Ca3Ag4Si3 [P21/c] was studied in r²SCAN, where its magnetic moment per atom equals 0.0 Bohr magnetons per atom.

Within r²SCAN, tetragonal CdZn4Te5 [I-4m2] is found to have a magnetic moment per atom of 0.0 Bohr magnetons per atom.

Within r²SCAN+U, rhombohedral MgMnScO4 [R3m] (remark: the magnetic order is undecided) is found to have a magnetic moment per atom of 0.0 Bohr magnetons per atom.

Within r²SCAN, NaCa6Mn7Te14 [P-3] is found to have a magnetic moment per atom of 0.9 Bohr magnetons per atom.

CaZn3S4 [Cmc21] was studied in r²SCAN, where its magnetic moment per atom equals 0.0 Bohr magnetons per atom.

Lu10Mo3Fe15CoAl [R3m] was studied in r²SCAN, where its magnetic moment per atom equals 0.3 Bohr magnetons per atom.

rhombohedral Ge3As2Te6 [R-3m] was studied in vdW-DF3-opt2, where its magnetic moment per atom equals 0.0 Bohr magnetons per atom.

cubic Li3FeN2 [Ia-3] was studied in HSE, where its magnetic moment per atom equals 0.0 Bohr magnetons per atom.

orthorhombic SrRhAl [Pnma] was studied in r²SCAN, where its magnetic moment per atom equals 0.0 Bohr magnetons per atom.

ζ-V2O5 [C2/m] was studied in r²SCAN, where its magnetic moment per atom equals 0.0 Bohr magnetons per atom.

monoclinic TaNb3V2Se16S2 [Pm] was studied in r²SCAN+rVV10, where its magnetic moment per atom equals 0.0 Bohr magnetons per atom.

Within r²SCAN, orthorhombic La3ScGe3 [Pnma] is found to have a magnetic moment per atom of 0.0 Bohr magnetons per atom.

Mo2OBr2 [C2/m] was studied in r²SCAN+U+rVV10, where its magnetic moment per atom equals 0.0 Bohr magnetons per atom.

orthorhombic V2Mn3Ge [Cmmm] was studied in r²SCAN, where its magnetic moment per atom equals 0.8 Bohr magnetons per atom.

tetragonal Mn5FeGe2 [P-4m2] was studied in r²SCAN, where its magnetic moment per atom equals 0.4 Bohr magnetons per atom.

orthorhombic AlGe [Pbca] was studied in r²SCAN, where its magnetic moment per atom equals 0.0 Bohr magnetons per atom.

Within r²SCAN, monoclinic K2Ti5Se8 [P2/m] (remark: the magnetic order is undecided) is found to have a magnetic moment per atom of 0.3 Bohr magnetons per atom.

Within r²SCAN+rVV10, monoclinic Bi2AlO5 [P2_1] is found to have a magnetic moment per atom of 0.0 Bohr magnetons per atom.

Within r²SCAN, orthorhombic SrMg2O3 [Immm] is found to have a magnetic moment per atom of 0.0 Bohr magnetons per atom.

orthorhombic La2ZnNiS6 [Pmc2_1] was studied in r²SCAN+rVV10, where its magnetic moment per atom equals 0.0 Bohr magnetons per atom.

Within r²SCAN, orthorhombic WCuSi [Ibam] is found to have a magnetic moment per atom of 0.0 Bohr magnetons per atom.

L12 Pd3Pb was studied in r²SCAN, where its magnetic moment per atom equals 0.0 Bohr magnetons per atom.

Within r²SCAN, trigonal Sc2Au4ZnAl [P-3m1] is found to have a magnetic moment per atom of 0.0 Bohr magnetons per atom.

cubic RbTlGe2Te3 [P2_13] was studied in r²SCAN+rVV10, where its magnetic moment per atom equals 0.0 Bohr magnetons per atom.